Computed values

According to SOGGA, Zn₅SSe₂Te₂ (space group #8) (remark: doubtful) has a hole mass (harmonic mean over directions) of 0.206 m_e.

At the r2SCAN+SOC level, SrCu₂SiS₄ (space group #121) shows a hole mass (harmonic mean over directions) of 0.765 m_e.

At the r²SCAN level, HfZrPt₂AlBi (space group #82) shows a hole mass (harmonic mean over directions) of 0.545 m_e and an energy of mixing from Zr2Pt2AlBi and Hf2Pt2AlBi in the I-42d structure of -0.146 meV/atom.

At the PBEsol level, Cd4ZnSeTe4 (space group R3m) shows a hole mass (harmonic mean over directions) of 0.135 m_e.

According to LAK, CuGaSi₂O₆ (space group #146) (remark: doubtful) has a hole mass (harmonic mean over directions) of 4.780 m_e.

At the HSEsol+SOC level, AuAsO₄ (space group #82) (remark: doubtful) shows a hole mass (harmonic mean over directions) of 5.995 m_e.

According to rVV10, a sheet of ZrS₂ (zirconium disulfide) (space group #166) (2L) has a hole mass (harmonic mean over directions) of 0.276 m_e.

According to PBEsol, MgZn₄SeS₄ (space group #8) has a hole mass (harmonic mean over directions) of 0.404 m_e.

According to r²SCAN, Ca₂Li₈AsP₃ (space group #6) has a hole mass (harmonic mean over directions) of 0.422 m_e and an energy of mixing from CaLi4P2 and CaLi4As2 in the R-3m structure of 1.741 meV/atom.

According to HSE06, Mg₄SiGeO₈ (space group #216) has a hole mass (harmonic mean over directions) of 2.002 m_e and an energy of mixing from Mg2SiO4 and Mg2GeO4 in the Fd-3m structure of 4.396 meV/atom.

At the HISS level, K₂BaCd₂Te₄ (space group #12) (remark: doubtful) shows a hole mass (harmonic mean over directions) of 0.667 m_e.

At the r²SCAN level, BaAs₂P (space group #12) shows a hole mass (harmonic mean over directions) of 0.530 m_e.